Simulation summary

* Ru<sub>2</sub>O<sub>5</sub> (C2/c, monoclinic): r²SCAN depth of absorption at 30.4 nm by TDDFT 13.3 nm, depth of absorption at 58.4 nm by TDDFT 5.9 nm, reflectance at 30.4 nm by TDDFT 1.48 %, reflectance at 58.4 nm by TDDFT 12.5 %
* Bi<sub>2</sub>NiO<sub>6</sub> (P4<sub>2</sub>/mnm, tetragonal): Meep, on r2SCAN+U with the gap of HSE06 wire-grid extinction ratio at 248 nm 18.7 dB, wire-grid transmittance at 248 nm 50 %
* TiVO<sub>3</sub> (R3c, rhombohedral), (11-20) surface plane: r2SCAN+U surface energy 1.64 J/m²
* Zr<sub>2</sub>Nb<sub>2</sub>C<sub>3</sub>N (R-3m, rhombohedral): r²SCAN shear modulus 191 GPa, Young's modulus 465 GPa
* chalcopyrite BeGeAs<sub>2</sub>: HSE06 with spin-orbit coupling where it matters, over all directions mean electron mass 0.37 electron masses
* Zr12Tl3Sn (Pmmm), (110) surface: r²SCAN surface energy 1.73 J/m²
* CdZrN<sub>2</sub> (P3m1, trigonal): HSE06 theoretical least direct gap 2.37 eV
* TmAgSe<sub>2</sub> (P2<sub>1</sub>2<sub>1</sub>2<sub>1</sub>, orthorhombic): r²SCAN volume 24.1 Å³ per atom
* K6Co2O7 (P21/c): r2SCAN+U energy of formation -1.46 eV per atom
* calcium magnesium tungstate (Ca<sub>2</sub>MgWO<sub>6</sub>) (P2<sub>1</sub>/c, monoclinic): r²SCAN theoretical band gap 3.83 eV
* BiPdSe (P2<sub>1</sub>3, cubic), (110) surface plane: r2SCAN+rVV10 surface energy 0.90 J/m²
* Pd<sub>3</sub>CuGa<sub>4</sub> (R3, rhombohedral): r²SCAN density 9.49 g/cm³, energy above competing phases 6 meV/atom, cohesive energy 3.96 eV/atom, states at Fermi level 0.17 per eV per atom
* TiGe<sub>2</sub>O<sub>6</sub> (P4<sub>2</sub>/mnm, tetragonal): r²SCAN lattice thermal conductivity in its best direction at 300 K by the Boltzmann equation in r2SCAN 20.10 W/(m K)
* triclinic Mn<sub>4</sub>Al<sub>11</sub>: r²SCAN shear modulus 79 GPa, Young's modulus 185 GPa
* Y<sub>2</sub>CuS (Cmcm, orthorhombic): r²SCAN energy of formation -1.28 eV per atom
* Sc<sub>3</sub>P<sub>2</sub> (Pnma, orthorhombic): r²SCAN net moment 0.00 μB per atom